{"compound": "sapphire (alumina)", "system": "W in an interstitial position", "method": "DFT-r2SCAN", "remark": "the guest may have taken a host atom's site", "tungsten Bader net charge at a total defect charge of +5 [e]": 2.85, "tungsten Bader net charge at a total defect charge of +4 [e]": 2.43, "tungsten Bader net charge at a total defect charge of +3 [e]": 1.96}
{"compound": "Ru(0001) with one fcc-bound H atom per top-layer Ru atom", "system": "surface Ru atom (bonded to H and 12 Ru; 2.1 Å below the adsorbate-free surface's top heavy atom; one of 3 alike) beside adsorbed atomic Cl, adsorbate coverage of 0.99 per nm²", "method": "r²SCAN on r²SCAN+rVV10 geometries", "ground-state QTAIM charge of Ru [e]": 0.06, "QTAIM charge of Ru in the presence of the core hole, including the hole's charge [e]": -0.25}
{"compound": "freestanding ZrO2 membrane with (101) faces and 2 cation layers, derived from the tetragonal P42/nmc polymorph", "system": "clean slab, indexed to a 3.6 × 3.6 × 5.2 Å bulk cell", "method": "r²SCAN+rVV10", "remark": "not checked against measurements", "bond length averaged over cation layer 1 as counted from each of the two surfaces [angstrom]": 2.168}
{"compound": "the gas-phase dissociation Me-amd → CH3NCNCH3 + CH3", "system": "parent molecule: the neutral radical of the N,N'-dimethylacetamidinato ligand", "method": "B2GP-PLYP-D3(BJ)//ωB97X-D3(BJ)", "remark": "not checked against measurements", "BDE(0 K) [eV]": 0.88}
{"compound": "B2H6 on clean amorphous InGaZnO4", "system": "molecular adsorption, coverage 0.86 nm⁻²", "method": "rev-vdW-DF2//r²SCAN+rVV10", "remark": "not checked against measurements; one small patch, and a learned potential made the glass; at best metastable, as a reacted form is lower in r2SCAN+rVV10", "Ead (negative values indicate attraction to the surface) [eV]": -0.62}
{"compound": "Co at the coincidence interface of Ru(0001) with two sheets of graphene", "system": "one solute atom per 0.82 nm², matched at 13:16 surface cells, rotated by 13.9°, graphene strained by -1% and -1%", "method": "r²SCAN+rVV10", "remark": "the same calculation in r2SCAN missed its lab check; an idealized interface, with no sites tried inside the graphene", "Δ(2γ_int) per solute atom in the Rice-Wang model, solute on the Ru fracture surface (negative = embrittling) [eV]": 0.09, "ΔW_sep per unit area, solute staying with the Ru slab on separation [J/m^2]": 0.02}
{"compound": "the Σ43 (556)[1-10] symmetric tilt grain boundary in bcc W", "method": "RPBE", "remark": "the same calculation in r2SCAN missed its lab check", "grain boundary energy [J/m^2]": 2.372}
{"compound": "the gas-phase dissociation SnBr2I → SnBrI + Br", "method": "CCSD(T)//ωB97X-D3(BJ)", "remark": "not checked against measurements", "BDE(0 K) [eV]": 1.46}
{"compound": "zincblende GeSi", "space_group": "#216", "system": "N in an interstitial position, ordered cell, defect charge -1, defect density 1e20 cm⁻³, scattering by free carriers not included", "method": "HSE06 (partly with r²SCAN force constants) + T-matrix and Boltzmann transport", "remark": "the same calculation in r2SCAN missed its lab check on dopants that give free carriers; from a small supercell, whose images affect the defect strongly; the real, disordered material conducts heat much less well", "loss of lattice thermal conductivity (LTC) at 300 K [%]": 62, "increase in thermal resistivity at 300 K [m K/kW]": 12}
{"compound": "clean TiN(100)", "system": "reaction [C6H13S]* + Ru(tmm)(CO)3 → [C6H13S]Ru(tmm)(CO)2* + CO (Ru(tmm)(CO)3 = tricarbonyl(trimethylenemethane)ruthenium) at a full inhibitor layer of hexanethiol (bound by HexSH → C6H13S* + ½ H2; 5.6 per nm²), less one molecule per cell,, slab cell with a surface area of 1.78 nm²", "method": "optB88-vdW//r²SCAN+rVV10", "remark": "not checked against measurements; a higher saddle may lie on the way; an unconfirmed saddle; other bonds change too", "TS energy relative to separated reactants [eV]": 2.34}
{"compound": "gas-phase TiH2Cl2 fragmenting into TiH2Cl and atomic chlorine", "method": "B2GP-PLYP-D3(BJ)//ωB97X-D3(BJ)", "remark": "not checked against measurements", "BDE(0 K) [eV]": 4.42}
{"compound": "clean (111) surface of rhodium", "system": "Si atom (in SiH; bonded to H, and to 3 Rh of the surface) of reacted SiH2I2 (split into SiH (on Rh), H (on Rh) and 2 × I (on Rh)), adsorbate coverage of 1.01 per nm²", "method": "RPBE ΔSCF on r²SCAN+rVV10 geometries", "remark": "its lab check passed, but had no case like this; other products may be lower", "Si 2p3/2 BE (vs. EF, one-point calibration to experiment) [eV]": 99.13}
{"compound": "non-crystalline SiO2 with 4.1 surface OH per nm²", "system": "reaction O-H* + (O)2MoCl3* → (O)3MoCl2* + HCl (later ligand exchange; following O-H* + MoCl5 → O-MoCl4* + HCl and then O-H* + O-MoCl4* → (O)2MoCl3* + HCl; the grafted Mo is bonded to two O of the surface), lateral cell area of 1.45 nm²", "method": "transition-state theory on RPBE//r²SCAN+rVV10", "remark": "r2SCAN+rVV10 missed its lab check on barriers; one patch of a glass that a learned potential made; the products lie above the transition state", "common logarithm of the reaction rate constant over the barrier (s⁻¹) at T = 100 °C": 0.6, "common logarithm of the reaction rate constant over the barrier (s⁻¹) at T = 200 °C": 2.9, "common logarithm of the reaction rate constant over the barrier (s⁻¹) at T = 300 °C": 4.4, "common logarithm of the reaction rate constant over the barrier (s⁻¹) at T = 400 °C": 5.5}
{"compound": "perovskite BaTiO3 with 1 Ba for Ti and 1 O vacancy in 8 formula units", "system": "lowest arrangement found, stress-free, space group Cm, pseudocubic axes a ≤ b ≤ c", "method": "PBEsol on r²SCAN+rVV10 geometries", "remark": "not checked against measurements", "mean Born dynamical charge of barium in the a direction [e]": 2.82, "mean Born effective charge Z*bb of Ba [e]": 2.82, "average dynamical effective charge of barium in the c direction [e]": 2.87, "mean Born dynamical charge of titanium in the a direction [e]": 5.09, "mean Born effective charge Z*bb of Ti [e]": 5.09, "average dynamical effective charge of titanium in the c direction [e]": 4.24}
{"compound": "interstitial C at the (101) twin boundary in MnP-type NiSi", "system": "0.99 solute atoms per nm²", "method": "PBEsol + Landauer transport", "remark": "the same calculation in r2SCAN missed its lab check on pure metals' clean boundaries; a lower structure may exist; may not be converged", "RA_doped − RA_clean [fΩ m²]": -0.34, "AR [fΩ m²]": 1.27, "average probability of electron reflection [%]": 44.5, "specific Landauer conductance (per unit area) [×10¹⁵ S/m²]": 0.3507}
{"compound": "amorphous oxide of Ga and Zn in the atomic ratio 2:1", "system": "O atom (bonded to 3 Ga; 2.80 Å from the defect) at interstitial H (charge -1; as H on metal; nearest metals Ga at 1.6 Å, Ga at 2.1 Å, Ga at 2.9 Å, Zn at 3.1 Å and Zn at 3.2 Å)", "method": "HSE06 on r²SCAN geometries", "remark": "such values missed their lab check; a learned potential made the glass; usually not the lowest form at this charge; includes a lasting rearrangement of the glass", "¹⁷O quadrupolar coupling constant C_Q [MHz]": 5.34}